formula  system  theory  remark  anisotropic hyperfine constant b of ⁹³Nb (A∥ = a + 2b) [MHz]
m-HfO<sub>2</sub>  defect pair of a hydrogen interstitial and a substitutional niobium impurity at the hafnium site, charge -1, spin 1/2, about C1 symmetry, nucleus: Nb with 1 H at 1.76 Å and 7 O at 2.08 to 2.32 Å, part of the defect and with the most spin  DD-PBE0 on HSE06 geometries  transition-metal guests' couplings missed their lab check; the orbital term is left out, and may be large  -98.8